| formula | space group | system | theory | remark | nearest-neighbour Mg–P distance, charge state 0 [Å] |
|---|---|---|---|---|---|
| ordered In0.25Al0.75P | P-43m, no. 215 | interstitial Mg atom, ordered alloy | r2SCAN | the guest may have taken a host atom's site | 2.35 |